First-principles data

Crystal	Case	Theory	Remark	Result
amorphous gallium zinc oxide with an atomic Ga:Zn ratio of 2:1	24 Zn atoms, quenched sample no. 4, free of defects	r2SCAN with semicore states	such values missed their lab check; a learned potential made the glass	absolute zinc-67 quadrupolar coupling C_Q averaged over all zinc atoms 20.4 MHz; mean absolute ⁶⁷Zn C_Q of the 23 ZnO4 sites 19.4 MHz
amorphous gallium zinc oxide with an atomic Ga:Zn ratio of 1:1	36 Zn atoms, quenched sample no. 3, free of defects	LAK on r2SCAN geometries	such values missed their lab check; a learned potential made the glass	absolute zinc-67 quadrupolar coupling C_Q averaged over all zinc atoms 23.4 MHz; mean absolute ⁶⁷Zn C_Q of the 31 ZnO4 sites 22.6 MHz; mean absolute ⁶⁷Zn C_Q of the 3 ZnO5 sites 12.6 MHz
amorphous 3:2:1 indium-gallium-zinc oxide	12 Zn atoms, quenched sample no. 7, free of defects	LAK on r2SCAN geometries	such values missed their lab check; a learned potential made the glass	absolute zinc-67 quadrupolar coupling C_Q averaged over all zinc atoms 21.6 MHz; mean absolute ⁶⁷Zn C_Q of the 10 ZnO4 sites 21.8 MHz
amorphous In-Ga-Zn oxide (In:Ga:Zn = 2:3:1)	12 Zn atoms, defect-free, quenched sample 7	r2SCAN with semicore states	such values missed their lab check; a learned potential made the glass	absolute zinc-67 quadrupolar coupling C_Q averaged over all zinc atoms 19.9 MHz; mean absolute ⁶⁷Zn C_Q of the 7 ZnO4 sites 18.8 MHz; mean absolute ⁶⁷Zn C_Q of the 5 ZnO5 sites 21.5 MHz
amorphous indium zinc oxide with an atomic In:Zn ratio of 1:1	36 Zn atoms, quenched sample no. 7, free of defects	r2SCAN with semicore states	such values missed their lab check; a learned potential made the glass	absolute zinc-67 quadrupolar coupling C_Q averaged over all zinc atoms 21.4 MHz; mean absolute ⁶⁷Zn C_Q of the 35 ZnO4 sites 21.1 MHz
amorphous In-Zn oxide (In:Zn = 1:2)	48 Zn atoms, defect-free, quenched sample 7	r2SCAN with semicore states	such values missed their lab check; a learned potential made the glass	absolute zinc-67 quadrupolar coupling C_Q averaged over all zinc atoms 21.9 MHz; mean absolute ⁶⁷Zn C_Q of the 36 ZnO4 sites 21.2 MHz; mean absolute ⁶⁷Zn C_Q of the 10 ZnO5 sites 18.0 MHz
amorphous 1:1:2 indium-gallium-zinc oxide	36 Zn atoms, quenched sample no. 7, free of defects	r2SCAN with semicore states	such values missed their lab check; a learned potential made the glass	absolute zinc-67 quadrupolar coupling C_Q averaged over all zinc atoms 25.7 MHz; mean absolute ⁶⁷Zn C_Q of the 33 ZnO4 sites 25.3 MHz